Simulation summary

Crystal	Space group	System	Method	Remark	Result
cubic Y2O3	-	Ni at the Y position (Ni_Y), Y site in a shell of 6 O, mean radius 2.28 Å, charge states 0 and -1 with net moments of 1 μB and 2 μB respectively	r²SCAN + one-dimensional multiphonon theory with HSE06 coupling	the carrier changes its orbital on the way; the host also self-traps holes; from an extrapolated curve; near or past the s-wave limit, so it only shows fast capture; such values missed their lab check badly, and real capture can be far faster	direct multiphonon hole capture cross-section at 300 K, charge state -1 1.9e-14 cm²
activated complex in the gas-phase protolytic reaction between Mo(CH3O)Cl3 and CH3OH that yields Mo(CH3O)2Cl2 and HCl	-	triplet PES	ωB97X-D3(BJ)	-	magnitude of the imaginary wavenumber 597 cm⁻¹; q_Hirshfeld (first reactant fragment) -0.04 e; N_α − N_β on the first reactant fragment 1.96
the reaction CH3CHCHC* → CH3CCHC* + H* on Al/Cu-terminated θ-CuAl2(101)	-	-	rev-vdW-DF2	this method missed its lab check; the surface itself rearranges	activation energy (E_a) relative to the adsorbed reactant state 1.06 eV
4H-SiC	-	vacancy–Al defect pair (V_C–Al_Si), 4H polytype, charge -2, Cs symmetry, atom: the defect's Al, with 3 C and 1 Si as neighbours	r2SCAN	-	maximum eigenvalue of the atom's 3×3 on-site Hessian block (all other atoms frozen) 13.5 eV/Å²; on-site force constant along the intermediate principal axis (all other atoms fixed) 11.9 eV/Å²; lowest eigenvalue of the single-atom Hessian (all other atoms frozen) 8.10 eV/Å²
(110)-oriented GaAs whose outermost Ga atoms each carry one OH and whose outermost As atoms each carry one H	-	C atom (in C2H5Zn; bonded to 3 H and C) of the adsorbed product of the step O-H* + ZnEt2 → O-ZnEt* + C2H6, areal coverage of 0.74 per square nanometer	PBEsol ΔSCF on r²SCAN+rVV10 geometries	its lab check passed, but had no case like this; the surface is metastable, as it has a lower form; the product may have lower forms	C 1s BE (vs. E_vac of the adsorbate-free surface, one-point calibration to experiment) 289.26 eV
bilayer of GaSe-type GaInTe2 (Te-In-Ga-Te from the bottom) on GaSe-type GaInTe2 (Te-Ga-In-Te from the bottom) in AbbA CbbC stacking	-	stacking sequence read from the bottom up, capital letters denote anions	optB86b-vdW	not checked against measurements	vacuum-aligned VBM (upper-side vacuum) -5.083 eV; CBM vs. vacuum (top surface) -4.241 eV
near-interface trivalent silicon (two Si back bonds, one O back bond), HfO2 on Si(001)	-	0.4 Å into the Si from interface 1, the upper (001) face of Si against HfO2, total charge 0, reaction: Si-H + H′2 → Si-H′ + HH′	RPBE	one path at one site in one model; the same calculation in HSE06 missed its lab check	energy of the reaction's starting structure, taking the isolated uncharged passivated site plus H2 in vacuum as zero 0.54 eV; energy of the transition state with respect to a lone neutral passivated site and a free H2 molecule 2.50 eV
(NH2 + H)/Si(100)-(2×1) with one pair on every dimer and all pairs oriented alike along the row	-	band of the rock of NH2 bonded to Si (2 modes per cell) at the reacting site after the step N-H* + SiMe3(NMe2) → N-SiMe3* + HNMe2, slab model with a cell area of 1.2 nm²	PBEsol	not checked against measurements; the product may have lower forms	per-cell infrared absorption intensity for light polarized normal to the surface 0.4 km/mol
copper (111) (clean starting surface, added oxygen coverage 9.1 nm⁻²)	-	recoil ejection of CuO from the surface, outward-normal kick to the whole CuO group incl. shared ligands, 6 Cu-Cu, 1 Cu-O and 2 O-Cu bonds to the surface, Cu 0.75 Å below the highest atom, 0.66 nm² cell, 0 K, single trajectory at 11.09 eV recoil	r²SCAN molecular dynamics	may be off, as the trajectory didn't conserve energy well	ΔPE at 106.34 fs 8.20 eV; ΔPE at 128.87 fs 8.48 eV
F-43m AlSb host with tellurium incorporated at 3.12% of the antimony lattice positions (5.4×10²⁰ cm⁻³)	-	periodic impurity array (q = 0), undoped r2SCAN+rVV10 latt. params., w/o SOC	LAK on r²SCAN geometries	not checked against measurements; the sampled k-points may miss some valleys	Fermi energy measured from the bottom of the conduction band in the dopant-free host with as many added electrons and a uniform neutralizing background 0.173 eV
SiH2Cl/TaSi2(10-12) (Si termination, N(CH3)2 precoverage 3.9 nm⁻²)	-	periodic surface cell of 1.53 square nanometres	r²SCAN+rVV10//rev-vdW-DF2	the same calculation in rev-vdW-DF2 missed its lab check on clean surfaces; the layer rearranges into a higher form than its reference, and a lower one may exist	ΔE_f (vs. SiH4(g), HCl(g), H2(g)) -1.22 eV; change in adsorption energy relative to the clean surface (positive = weaker binding) 0.65 eV
reaction of Ti(OH)3I with H2O to form Ti(OH)4 and HI in the gas phase	-	-	transition-state theory with Eckart tunneling on ωB97M-V//ωB97X-D3(BJ)	this method missed its lab check on rates	log10(k_∞/cm³ molecule⁻¹ s⁻¹) at 100 °C -15.8; log10(k_∞/cm³ molecule⁻¹ s⁻¹) at 200 °C -15.4; log10(k_∞/cm³ molecule⁻¹ s⁻¹) at 300 °C -15.0; log10(k_∞/cm³ molecule⁻¹ s⁻¹) at 400 °C -14.8
α-cristobalite SiO2(101) with 4.9 single silanols per nm²	-	reaction O-Co(iPr-amd)* + H2S → O-Co(SH)* + HiPr-amd (co-reactant's ligand exchange; following O-H* + Co(iPr-amd)2 → O-Co(iPr-amd)* + HiPr-amd; the grafted Co is bonded to one O and one OH of the surface; iPr-amd = N,N'-diisopropylacetamidinato), 1.63 nm² cell	transition-state theory on rev-vdW-DF2//r²SCAN+rVV10	r2SCAN+rVV10 missed its lab check on barriers; the products lie above the transition state; the reference surface isn't in its lowest form; the reference surface relaxed to a lower form	base-10 logarithm of the per-site rate (s⁻¹, per free site) of barrier crossing from the gas at 1 Torr and 300 °C 4.7; base-10 logarithm of the per-site rate (s⁻¹, per free site) of barrier crossing from the gas at 1 Torr and 400 °C 4.2; log10 k_ads→TS (k in s⁻¹) at 100 °C 11.3; log10 k_ads→TS (k in s⁻¹) at 200 °C 11.4; log10 k_ads→TS (k in s⁻¹) at 300 °C 11.5; log10 k_ads→TS (k in s⁻¹) at 400 °C 11.5
Mo	Im-3m	Ir diffusion via vacancies, substituting for Mo, as a complex with a vacant Mo site	r2SCAN	-	net Bader charge of the Ir atom in the transition state -1.44 e; transition-state iridium magnetic moment 0 μB; relaxation volume at the saddle point -7.6 Å3; d_min(Ir-Mo) at the TS 2.66 Å
bare TiN (100) substrate	-	surface Ti atom (bonded to 5 N, and to F of the adsorbate; level with the adsorbate-free surface's top heavy atom; one of 4 alike) beside the adsorbed product of the step WF6 → WF5* + F*, areal coverage of 0.86 per square nanometer	RPBE ΔSCF on r²SCAN+rVV10 geometries	its lab check passed, but had no case like this; the program warned about the relaxation's electronic state; its calibration, in a metal, may not carry over; the product may have lower forms	Ti 2p3/2 core-level binding energy relative to E_F (calibrated against one experimental peak) 454.81 eV
wurtzite GaN	P63mc	In on Ga's site next to interstitial F, charge 0, spin 1/2, about C1 symmetry, nucleus: N with 3 Ga at 1.90 to 1.99 Å and 1 F at 2.19 Å, with the most spin	r²SCAN on HSE06 geometries	this charge is never the stable one	quadrupolar coupling constant C_Q for nitrogen-14 3.99 MHz; site spin magnetisation (Voronoi-cell integration) 0.826 electrons
bare AlN (10-10) substrate	-	surface Al atom (bonded to 3 N, and to O of the adsorbate; level with the adsorbate-free surface's top heavy atom; Al-N 1.78 to 1.92 Å, Al-adsorbate O 1.82 Å) beside intact adsorbed W(CO)6, areal coverage of 1.08 per square nanometer	PBEsol ΔSCF on r²SCAN+rVV10 geometries	its lab check passed, but had no case like this; its calibration, in a metal, may not carry over; at best metastable, as a reacted form is lower; a bond of the surface opens	Al 2p3/2 BE (vs. E_vac of the adsorbate-free surface, one-point calibration to experiment) 77.53 eV
diffusion of the pair of substitutional Pd and a vacancy on Ni sites along the Σ5 (310)[001] symmetric tilt grain boundary in CsCl-type NiAl	-	-	r2SCAN	not checked against measurements; a lower path may exist	migration barrier along [001] 1.90 eV
surface reaction Ti(CH3)Cl3(ads) + AlCl2(ads) → Ti(CH3)Cl2(ads) + AlCl3(ads) on Al-terminated Al3Ti(110)	-	-	RPBE//rev-vdW-DF2	-	E_act vs. separately adsorbed reactants 0.42 eV
monoclinic Ga2O3	-	Cd at the Ga position (Cd_Ga), charge +1, spin 1, on the Ga site with 6 O at a mean 2.00 Å, about Cs symmetry, nucleus: Ga with 6 O at 1.93 to 2.04 Å, 2.01 Å from the atom with the most spin, mean of 2 alike	PBEsol on HSE06 geometries	-	nuclear quadrupole coupling constant (NQCC) of gallium-69 6.98 MHz; site spin magnetisation (Voronoi-cell integration) -0.003 electrons
amorphous In-Ga-Zn oxide (In:Ga:Zn = 3:2:1)	-	O atom (bonded to 3 In; 2.95 Å from the defect) at an O vacancy holding one H (charge +1; as H on metal; the missing O was bonded to 1 In, 2 Ga and 1 Zn; nearest metals Ga at 1.9 Å, In at 2.4 Å, Zn at 2.5 Å, Ga at 2.6 Å and Ga at 3.5 Å)	HSE06 on r²SCAN geometries	such values missed their lab check; a learned potential made the glass	¹⁷O NMR quadrupolar coupling parameter C_Q 5.41 MHz
amorphous ternary oxide containing indium and gallium in a mole ratio of 1 to 5	-	O atom (bonded to 1 In and 2 Ga; to 1 In and 3 Ga without the defect; 2.04 Å from the defect) at interstitial H (charge -1; as a hydroxyl; nearest metals Ga at 2.4 Å, Ga at 2.6 Å, Ga at 2.7 Å, Ga at 2.7 Å and Ga at 2.8 Å)	LAK on r²SCAN geometries	such values missed their lab check; a learned potential made the glass; metals trap two of the electrons, and in HSE06 such forms are almost never as stable as charge +1	¹⁷O NMR quadrupolar coupling parameter C_Q 3.71 MHz
Si3H8* → SiH3SiH2* + SiH3* on NiSi2(111) with Si termination and a PF3 precoverage of 1.7 per nm²	-	periodic surface cell of 1.15 square nanometres	harmonic transition-state theory on rev-vdW-DF2	this method missed its lab check on clean surfaces' barriers; an adsorbed state may be short-lived; only an estimate, as no saddle converged	log10 of the backward rate constant in site⁻¹ s⁻¹ at 300 °C and unit coverages -4.9
F-43m GaP host with cadmium incorporated at 3.12% of the gallium lattice positions (7.7×10²⁰ cm⁻³)	-	neutral dopants in a periodic supercell, undoped r2SCAN lattice parameters, without SOC	r2SCAN	the same calculation in HSE06 missed its lab check	calculated bandgap shift of the undoped host with the same number of holes and a uniform compensating background 0.024 eV; optical mass of the pristine host at the same hole density with compensating jellium 0.458 m0; unscreened plasma energy of the undoped host at the same hole concentration with a jellium background 1.52 eV